Computed values

r2SCAN+rVV10 run on amorphous SiO2 with 4.1 Si-CH3 per nm², C atom (in a molecule with no bond to the surface; bonded to H and 2 C; one of 5 alike) of intact adsorbed aniline, coverage 0.69 per nm² (remark: one small patch, and a learned potential made the glass) finished: bond length C-H = 1.09 Å, shortest bond length C-C = 1.39 Å, longest bond length C-C = 1.40 Å, height above the adsorbate-free surface's top heavy atom = -0.5 Å